Calculated properties

| Compound | Symmetry | Case | Method | Redness (a*) | CIE b* | Chroma | Solar absorptance of a flat surface [%] | Light transmittance τ<sub>v</sub> for a 10-nm-thick layer [%] | Hyperbolic window width ΔE [eV] |
|---|---|---|---|---|---|---|---|---|---|
| SrGa intermetallic | Pm-3m, cubic | wavelength: 633, thickness: 10 | DFT (r2SCAN) | 3 | -2 | 3 | 34 | 32 | 0.00 |